{"compound": "LaSc5Rh4", "space_group": "P4/mmm, No. 123", "method": "r²SCAN", "unscreened intraband plasma energy [eV]": 3.91, "lowest principal unscreened plasma frequency [eV]": 1.67, "lowest plasmon energy [eV]": 11.60, "plasmonic figure of merit −ε′/ε″ at 633 nm": 0.32, "percentage of solar radiation absorbed by an opaque slab [%]": 39, "VLT (10 nm film) [%]": 34}